DFT results

gas-phase reaction Zr(NMe2)3(NiPr2) → Zr(NHiPr)(NMe2)3 + propene; ωB97M-V//PBE0-D3(BJ) (remark: not checked against measurements); H_TS − H_reactants at 298 K, single step 275.9 kJ/mol; Gibbs free energy of activation at 298 K and 1 bar (one step) 279 kJ/mol; Gibbs free energy of activation at 500 K and 1 bar (one step) 281 kJ/mol; Gibbs free energy of activation at 700 K and 1 bar (one step) 282 kJ/mol
reaction of TaCl₅ with SiH₂Cl₂ to form Ta(SiHCl₂)Cl₄ and HCl in the gas phase; CCSD(T)//ωB97X-D3(BJ) (remark: not checked against measurements; its basis overbinds saddles with such heavy atoms, so the barrier is probably too low); 298 K activation enthalpy for the singlet channel measured from the separated-reactant asymptote 151.2 kJ/mol
gas-phase reaction Rh(iPr-amd)(C2H4)2 + H2 → RhH(C2H4)2 + HiPr-amd, iPr-amd: N,N'-diisopropylacetamidinato; PBE0-D3(BJ) (remark: not checked against measurements; the saddle lies below the separated products; oxidative addition wasn't searched); H_TS − ΣH(separated reactants) at 298 K, one step 59.7 kJ/mol; activation entropy at 298 K and 1 bar for a single step, relative to separated reactants -123 J/(mol K)
gas-phase reaction OsCp2 + H2O → OsCp(OH) + CpH; ωB97M(2)//PBE0-D3(BJ) (remark: not checked against measurements; the saddle lies below the separated products; the barrier from the reactants' complex may be much higher); H_TS − ΣH(separated reactants) at 298 K, one step 225.8 kJ/mol
gas-phase oxidative addition MoCp2 + SiH2Cl2 → Mo(SiH2Cl)Cp2Cl; r2SCAN-D4//ωB97X-D3(BJ) (remark: the same calculation in ωB97M-V missed its lab check on activation energies); TS enthalpy relative to isolated reactants (triplet surface, T = 298 K) -17.1 kJ/mol
the gas-phase insertion SiH2Cl2 + SiH2 → SiH2ClSiH2Cl; CCSD(T)//ωB97X-D3(BJ) (remark: the same calculation in ωB97M-V missed its lab check on activation energies); 298 K activation enthalpy for the singlet channel measured from the separated-reactant asymptote -24.2 kJ/mol
the gas-phase reaction ScCp3 + H2O → ScCp2(OH) + CpH; PBE0-D3(BJ) (remark: not checked against measurements; the reactants first form a complex; the barrier from the reactants' complex may be much higher); H_TS − ΣH(separated reactants) at 298 K, one step -25.9 kJ/mol; activation entropy at 298 K and 1 bar for a single step, relative to separated reactants -142 J/(mol K)
gas-phase silylation NiCp2 + SiH4 → Ni(SiH3)Cp + CpH; r2SCAN-D4//ωB97X-D3(BJ) (remark: not checked against measurements; the saddle lies below the separated products); TS enthalpy relative to isolated reactants (triplet surface, T = 298 K) 136.4 kJ/mol
the gas-phase reaction LuEt3 → LuHEt2 + C2H4; CCSD(T)//PBE0-D3(BJ) (remark: not checked against measurements; the saddle lies below the separated products); H_TS − H_reactants at 298 K, single step 74.7 kJ/mol
gas-phase reaction Ge(NEtMe)2 → GeH(NEtMe) + MeN=CHMe; r2SCAN-D4//PBE0-D3(BJ) (remark: not checked against measurements); H_TS − H_reactants at 298 K, single step 133.2 kJ/mol
gas-phase abstraction MoH2Cp2 + OH → MoHCp2 + H2O; PW6B95-D3(BJ)//ωB97X-D3(BJ) (remark: the same calculation in ωB97M-V missed its lab check on activation energies); activation enthalpy ΔH‡ at 298 K for the doublet pathway from isolated reactants -29.6 kJ/mol
gas-phase reaction Mo(MeCp)(CO)(NO) + SiH3OH → MoH(OSiH3)(MeCp)(CO)(NO), second reactant: a molecular model of a lone silanol, in its smallest model; surface modeled: silica; r2SCAN-D4//ωB97X-D3(BJ) (remark: not checked against measurements); 298 K activation enthalpy for the singlet channel measured from the separated-reactant asymptote -44.6 kJ/mol
gas-phase reaction Se(iBu)2 → SeH(iBu) + Me2C=CH2; ωB97M(2)//PBE0-D3(BJ) (remark: not checked against measurements); H_TS − H_reactants at 298 K, single step 288.5 kJ/mol
exchange reaction NbCl₅(g) + SiH(CH₃)₃(g) → NbHCl₄(g) + SiCl(CH₃)₃(g); PBE0-D3(BJ)//ωB97X-D3(BJ) (remark: not checked against measurements); 298 K activation enthalpy for the singlet channel measured from the separated-reactant asymptote 35.5 kJ/mol
gas-phase oxidative addition Mo(CH2CHCH2)Cp(CO) + CH3OH → MoH(CH2CHCH2)(CH3O)Cp(CO); PW6B95-D3(BJ)//ωB97X-D3(BJ) (remark: the same calculation in ωB97M-V missed its lab check on activation energies; part of the path wasn't followed, so the barrier may be higher); 298 K activation enthalpy for the singlet channel measured from the separated-reactant asymptote 9.4 kJ/mol
gas-phase reaction SiBr2(CH3)2 → SiBr(CH2)(CH3) + HBr; r2SCAN+rVV10//PBE0-D3(BJ) (remark: the same calculation in ωB97M-V missed its lab check on main-group barriers; the saddle lies below the separated products); transition-state enthalpy relative to reactants at 298 K, one step 292.0 kJ/mol
protolysis reaction Al(CH₃)₃(g) + (CH₃)₃CNH₂(g) → Al((CH₃)₃CNH)(CH₃)₂(g) + CH₄(g); PBE0-D3(BJ)//ωB97X-D3(BJ) (remark: the same calculation in ωB97M-V missed its lab check on activation energies); 298 K activation enthalpy for the singlet channel measured from the separated-reactant asymptote 0.7 kJ/mol
gas-phase reaction LaCp3 + HF → LaCp2F + CpH; ωB97M(2)//PBE0-D3(BJ) (remark: not checked against measurements; the saddle lies below the separated products; the reactants first form a complex; the barrier from the reactants' complex may be much higher); H_TS − ΣH(separated reactants) at 298 K, one step -13.1 kJ/mol
gas-phase reaction Sb(SiMe3)3 + HF → Sb(SiMe3)2F + SiHMe3; ωB97M(2)//PBE0-D3(BJ) (remark: not checked against measurements; the barrier from the reactants' complex may be much higher); H_TS − ΣH(separated reactants) at 298 K, one step 197.7 kJ/mol
exchange reaction MoBr₄(g) + SiH₂Cl₂(g) → MoBr₃Cl(g) + SiH₂BrCl(g); PBE0-D3(BJ)//ωB97X-D3(BJ) (remark: not checked against measurements); TS enthalpy relative to isolated reactants (triplet surface, T = 298 K) 68.7 kJ/mol
gas-phase abstraction Ru(PhEt)(chd) + CH3 → Ru(cyclo[C(CHCH3)CHCHCHCHCH])(chd) + CH4, PhEt: ethylbenzene, chd: 1,3-cyclohexadiene; r2SCAN-D4//ωB97X-D3(BJ) (remark: the same calculation in ωB97M-V missed its lab check on activation energies); activation enthalpy ΔH‡ at 298 K for the doublet pathway from isolated reactants 23.4 kJ/mol
gas-phase silylation SiH(N(CH3)2)3 + SiH4 → CH3N(CH3)SiH(SiH3)N(CH3)CH3 + HN(CH3)2; PBE0-D3(BJ)//ωB97X-D3(BJ) (remark: not checked against measurements); 298 K activation enthalpy for the singlet channel measured from the separated-reactant asymptote 162.7 kJ/mol
gas-phase reaction ZnH(NEtMe) → Zn + HNEtMe; CCSD(T)//PBE0-D3(BJ) (remark: not checked against measurements); H_TS − H_reactants at 298 K, single step 234.4 kJ/mol
abstraction SiHCl₃(g) + CH₃(g) → SiCl₃(g) + CH₄(g); CCSD(T)//ωB97X-D3(BJ) (remark: the same calculation in ωB97M-V missed its lab check on activation energies); activation enthalpy ΔH‡ at 298 K for the doublet pathway from isolated reactants 28.6 kJ/mol
gas-phase reaction BH2(iBu) → BH3 + Me2C=CH2; PBE0-D3(BJ)//ωB97M-V (remark: the same calculation in ωB97M-V missed its lab check; the saddle lies below the separated products); H_TS − H_reactants at 298 K, single step 50.3 kJ/mol
gas-phase reaction In(iPr-amd)3 + H2O → In(OH)(iPr-amd)2 + HiPr-amd, iPr-amd: N,N'-diisopropylacetamidinato; ωB97M-V//PBE0-D3(BJ) (remark: not checked against measurements; the saddle lies below the separated products; the barrier from the reactants' complex may be much higher); H_TS − ΣH(separated reactants) at 298 K, one step 3.8 kJ/mol; Gibbs free energy of activation at 298 K and 1 bar (one step, relative to separated reactants) 56 kJ/mol; Gibbs free energy of activation at 500 K and 1 bar (one step, relative to separated reactants) 91 kJ/mol; Gibbs free energy of activation at 700 K and 1 bar (one step, relative to separated reactants) 124 kJ/mol
gas-phase reaction HiPr-amd → CH3CH(CH3)NC(CH3)NC(CH3)CH3 + H2, HiPr-amd: N,N'-diisopropylacetamidine; r2SCAN+rVV10//PBE0-D3(BJ) (remark: the same calculation in ωB97M-V missed its lab check on main-group barriers); transition-state enthalpy relative to reactants at 298 K, one step 195.2 kJ/mol
gas-phase reaction SiH3Me + HF → SiH3F + CH4; CCSD(T)//PBE0-D3(BJ) (remark: not checked against measurements; the barrier from the reactants' complex may be much higher); H_TS − ΣH(separated reactants) at 298 K, one step 158.2 kJ/mol
the gas-phase reaction Ga(iPr)3 + NH3 → Ga(iPr)2(NH2) + C3H8; ωB97M(2)//PBE0-D3(BJ) (remark: not checked against measurements; the barrier from the reactants' complex may be much higher); H_TS − ΣH(separated reactants) at 298 K, one step 61.8 kJ/mol
reaction of SiH(CH₃)₃ with Si₂H₆ to form CH₃Si(CH₃)₂SiH₃ and SiH₄ in the gas phase; PW6B95-D3(BJ)//ωB97X-D3(BJ) (remark: not checked against measurements); 298 K activation enthalpy for the singlet channel measured from the separated-reactant asymptote 248.3 kJ/mol
exchange reaction WCl₅(g) + SiH(CH₃)₃(g) → WHCl₄(g) + SiCl(CH₃)₃(g); PBE0-D3(BJ)//ωB97X-D3(BJ) (remark: not checked against measurements; strong spin-orbit coupling is left out); activation enthalpy ΔH‡ at 298 K for the doublet pathway from isolated reactants 16.6 kJ/mol
gas-phase reaction AsH2(OEt) → AsH2(OH) + C2H4; ωB97M(2)//PBE0-D3(BJ) (remark: not checked against measurements); H_TS − H_reactants at 298 K, single step 265.0 kJ/mol